Simulation summary

Q: What does DD-RSH-CAM give for LaAgCdSb2 (P3m1) (at 1 GPa)?
A: The calculated energy gap is 0.34 eV.

Task: estimate the LC-ωPBE result for C5N4 (R3c) (at 2 GPa).
Answer: calculated energy gap 13.20 eV

Task: estimate the HSE06 result for monoclinic ordered Na0.5Li0.5Cl0.5I0.5 (Cc).
Answer: calculated energy gap 4.97 eV

Task: estimate the HSE06 result for CoAl7 (Fm-3m) (on the lattice of CoPd7).
Answer: calculated energy gap 0.00 eV

Q: What does HISS give for orthorhombic Ca3VO4 (Cmmm) (remark: not the ground state)?
A: The calculated energy gap is 3.46 eV.

Q: What does rVV10 give for orthorhombic Tl2PdCl3Br (Amm2)?
A: The calculated energy gap is 0.59 eV.

Task: estimate the r2SCAN result for Al3PAs2 (I-4m2) (-2% biaxial strain in the (001) plane).
Answer: calculated energy gap 1.61 eV

Task: estimate the WC result for rhombohedral MgLuCu3Ag (R3m) (lattice parameters set to MgScCu3Ag values).
Answer: calculated energy gap 0.00 eV

Task: estimate the MS-PBEl result for trigonal Ga3NAs2 (P3m1) (biaxial ε∥ = +1.2%, (10-10) plane).
Answer: calculated energy gap 0.00 eV

Task: estimate the r2SCAN0 result for SrV2O6 (C2/m) (+1.6% biaxial strain in the (010) plane).
Answer: calculated energy gap 5.16 eV

Task: estimate the vdW-DF-cx result for TaZr3Ti2N6 (P-3m1).
Answer: calculated energy gap 0.00 eV

Task: estimate the mBJ result for rhombohedral HgPb3Se3Te (R3m) (at 8 gigapascals).
Answer: calculated energy gap 0.27 eV

Q: What does RS-DDH give for rhombohedral MgTe (R3m)?
A: The calculated energy gap is 3.68 eV.
In the lab, MgTe (phase not stated) shows a band gap of 3.5 eV (approximate value).

Q: What does HSE06 give for IrAl5 (Pmmm) (+2.4% biaxial strain in the (010) plane)?
A: The calculated energy gap is 0.00 eV.

Task: estimate the r2SCAN+SOC result for Lu2C3N6 (R-3c).
Answer: calculated energy gap 4.47 eV

Q: What does HSE06 give for tetragonal ordered CdSn0.5Si0.5P2 (I-4) (lattice parameters set to Hg2SnSiP4 values)?
A: The calculated energy gap is 2.00 eV.

Task: estimate the rSCAN result for orthorhombic HfNb3N4 (Pmm2).
Answer: calculated energy gap 0.00 eV

Task: estimate the PBEsol+DMFT result for orthorhombic Tb2Mn3CoSi4 (C222) (remark: 4f levels left out).
Answer: calculated energy gap 0.00 eV

Task: estimate the HISS result for trigonal Ta5W4 (P-3m1).
Answer: calculated energy gap 0.00 eV

Task: estimate the HSE06 result for SnSiS2Se2 (C2).
Answer: calculated energy gap 2.92 eV

Q: What does r2SCAN give for RbMgCl3 (Pm-3m)?
A: The calculated energy gap is 5.17 eV.

Q: What does HSE06 give for tetragonal Y2NiZnC (P4/mmm)?
A: The calculated energy gap is 0.00 eV.

Q: What does HSE06 give for cubic TaSn (P2_13)?
A: The calculated energy gap is 0.00 eV.

Task: estimate the WC result for trigonal ordered Cd0.5Hg0.5Se (P3m1) (superlattice, 2/2 stacking).
Answer: calculated energy gap 0.00 eV

Task: estimate the HSE06 result for tetragonal TiCdGa2 (P4/mmm).
Answer: calculated energy gap 0.00 eV

Task: estimate the HSE06 result for Fr2LuAgBr6 (Fm-3m).
Answer: calculated energy gap 4.29 eV

Q: What does MS-PBEl give for tetragonal LaIr2B2C (I4/mmm)?
A: The calculated energy gap is 0.00 eV.

Q: What does r2SCAN0 give for LaYO2Se (I4mm)?
A: The calculated energy gap is 4.34 eV.

Q: What does PBEsol give for K4Na2AsBi (P-6m2)?
A: The calculated energy gap is 0.00 eV.

Q: What does HSE06 give for trigonal HfZrTiTe6 (P3m1)?
A: The calculated energy gap is 0.00 eV.

Task: estimate the LDA result for SiTe (F-43m).
Answer: calculated energy gap 0.00 eV
In experiments on SiTe (amorphous), the optical gap is 1.24 eV (mobility edge to mobility edge transition, pump-probe reflectivity).

Task: estimate the r2SCAN+SOC result for orthorhombic LaLuO3 (Pnma).
Answer: calculated energy gap 4.44 eV
As measured, it has an optical gap of 5.6 eV (perovskite).